Crystal; System; Method; Remark; Work function shift relative to the uncoated surface [eV]
bare Cu(111) surface; ordered monolayer of the carboxylic acid C19H38O2 (R-COOH → RCOO* + ½ H2, R = octadecyl), 4.55 molecules per nm², 1 per cell; optB88-vdW on rev-vdW-DF2 geometries; "this kind of calculation missed its lab check; such changes were mostly too negative; noisy by about 0.05 eV"; -1.10